We ran vdW-DF-cx on NbTaLiNaO6 (R3) ((0001) in-plane biaxial strain of +0.75%) and found that its atomic volume is 11.6 Å^3/atom.
We ran DFT (PBEsol) on D03 AlFe3 (12 GPa) (remark: doubtful) and found that its mean density of states in a window of roughly ±0.2 eV centred on EF is 0.851 states/eV per atom and its spin polarisation of the electronic states near the Fermi level is -20.83 %.